DFT results

[r2SCAN + SOC] Cu₂HgSnS₄ (space group Pmn2₁, no. 31), p-type carriers (remark: The undoped crystal's own electrons and holes change the coefficient by 10 μV/K or more up to 10¹⁹ per cm³ at 300 K, up to 10²⁰ at 600 K and up to 10²⁰ at 900 K, and the second set's often at heavier doping and lower temperature too. Those values, of which some even have their sign reversed, hang on the gap, and on giving electrons and holes the same relaxation time. r2SCAN usually makes a gap too narrow. HSE06 gives these bands a gap of 0.74 eV): Seebeck coefficient (1e+18 cm⁻³ doping, 300 K) = -67 uV/K, Seebeck coefficient (1e+19 cm⁻³ doping, 300 K) = 131 uV/K, Seebeck coefficient (1e+20 cm⁻³ doping, 300 K) = 187 uV/K, Seebeck coefficient (1e+21 cm⁻³ doping, 300 K) = 74 uV/K
[DFT-r2SCAN] HoCo₂Si₂ (space group I4/mmm, no. 139): temperature coefficient of resistivity at 300 K = 0.40 % per K, electrical resistivity at 77 K = 1.5 uOhm cm, ρ_wire (8 nm, 300 K, best of three axes) = 18 uOhm cm, current-weighted electron mean free path at 300 K = 13 nm, Drude relaxation time at 300 K = 23 fs, electronic thermal conductivity from the Wiedemann–Franz law at 300 K = 58 W/(m·K)